At the revPBE+D3(BJ) level, the (11-20) surface of Cu₂GaSr in #166 (film 4.2 angstroms in thickness) shows a mean density of states in a window of roughly ±0.2 eV centred on EF of 0.842 states/eV per atom.
According to LDA, a sheet of SbScSe₂Te in #160 (1L) (remark: doubtful) has an IP of 5.85 eV.